Within GGA-PBEsol, monoclinic Sr$_{3}$CaZn$_{4}$O$_{8}$ in Pm is found to have a SrZnO$_{2}$–CaZnO$_{2}$ mixing energy (Pnma endmembers as reference) of 9.648 meV per atom.

A neutral Mo-on-W antisite (site 3 of 4) in W7MoN8 in P2 (32-atom cell, from the pure elements) was studied in r²SCAN, where its E$_{form}$ equals -0.58 eV.